1. a free-standing (101) film of 6 cation layers cut from polar orthorhombic (Pca21) ZrO2, polar axis c, bare: PBEsol on r2SCAN+rVV10 geometries (remark: not checked against measurements; includes the effect of the field from its faces' net charge; it may have no barrier to the lower form; only metastable) surface excess energy per unit area relative to the parent crystal, averaged over both sides 1.700 J/m^2, excess energy over the monoclinic bulk crystal (space group P21/c) 708.1 meV per cation
2. freestanding HfO2 membrane with (111) faces and 2 cation layers, derived from the polar oIII polymorph (Pca2_1), polar c axis, coverage of 4 H2O per 45 Å² on each face: r2SCAN on r2SCAN+rVV10 geometries (remark: not checked against measurements; includes the effect of the field from its faces' net charge) surface excess energy per unit area relative to the parent crystal and gaseous H2O at 0 K, averaged over both sides -0.301 J/m^2, E_rel w.r.t. monoclinic P21/c bulk and H2O(g) at 0 K -149.3 meV per cation
3. a free-standing (011) film of 8 cation layers cut from polar orthorhombic (Pca21) Hf0.5Zr0.5O2, polar axis c, Hf and Zr in alternate planes, with 1 HF taken up on each face per 37 Å² cell: r2SCAN+rVV10 (remark: not checked against measurements; includes the effect of the field from its faces' net charge; it may have no barrier to the lower form; only metastable) surface excess energy per unit area relative to the parent crystal and gaseous HF at 0 K, averaged over both sides 0.907 J/m^2, E_rel w.r.t. monoclinic P21/c bulk and HF(g) at 0 K 303.8 meV per cation, excess energy over the most stable geometry identified for the same slab 31 meV per cation